compound	symmetry	system	method	result
NaVO2F2	P21	absolute temperature 300 K	r2SCAN	phonon thermal conductivity 2.5 W/m-K; lattice contribution to thermal conductivity in the isotopically pure limit 2.5 W/m-K; lattice thermal conductivity including grain-boundary scattering (100 nm grains) 2.3 W/m-K; lattice heat diffusivity 0.98 mm²/s; volumetric specific heat at constant volume 2.57 MJ/(m³ K); heat-capacity-weighted mean anharmonic linewidth relative to frequency (%) 5.2
CaB6O10	P21/c	-	r2SCAN	electronic contribution to the dielectric constant 2.56; vibrational part of the static dielectric constant 2.95; index of refraction (n) 1.60; double refraction 0.046; sub-bandgap reflectance 0.053; electronic polarizability 14.2 Å³ per formula unit